Calculations on (dimethylamino)trimethylsilane adsorbed on silicon (100)-(2×1) surface in which every dimer carries one NH₂ group and one hydrogen atom (NH₂ always on the same side of the row) (1.18 nm² cell) with r2SCAN+rVV10 (remark: not checked against measurements) yield an energy of molecular adsorption, with negative values meaning bound of -0.55 eV. With transition-state theory on HSE06-D3(BJ)//r2SCAN+rVV10, we obtain for tetrakis(dimethylamido)hafnium adsorbed on a full inhibitor layer of dichlorodimethylsilane (bound by SiMe2Cl2 + H* → SiC2H6Cl* + HCl; 2.6 per nm²), less one molecule per cell, on amorphous Si₃N₄ film surface with NH₂ and NH site densities of 4.3 and 4.3 nm⁻², respectively (1.16 nm² cell) (remark: not checked against measurements; one patch of a glass that a learned potential made; the slab has a lower form; with estimated vibrations) an Ea(molecular desorption, 250 °C) in the Arrhenius rate law of 0.86 eV, a log10(k_des/s⁻¹) for molecular desorption at 150 °C of 8.8, a log10(k_des/s⁻¹) for molecular desorption at 250 °C of 10.8 and a log10(k_des/s⁻¹) for molecular desorption at 350 °C of 12.1. With HSE06, we obtain for interstitial B in baddeleyite-type hafnium oxide (charge -2, spin 1/2, about C1 symmetry, nucleus: B with 1 O at 1.48 Å and 5 Hf at 2.26 to 2.83 Å, part of the defect and with the most spin) (remark: this charge is never the stable one; in a test radical the isotropic part was over 25% off the all-electron value) a smallest-magnitude principal value of the ¹¹B hyperfine tensor of -2.82 MHz, a boron-11 HFC principal value (second largest in magnitude) of -6.33 MHz, a principal ¹¹B hyperfine coupling constant with the largest absolute value of 77.8 MHz and a core polarisation term of the ¹¹B isotropic HFCC of -35.4 MHz. With rev-vdW-DF2, we obtain for MoO2F2 adsorbed on Mo(110) precovered with 10.7 H per nm² (1.12 nm² cell) a total net Bader charge summed over the adsorbate atoms of -1.82 e, a work-function difference between the surface with and without the adsorbate of 0.68 eV and a harmonic ν_max of the adsorbate of 623 cm-1.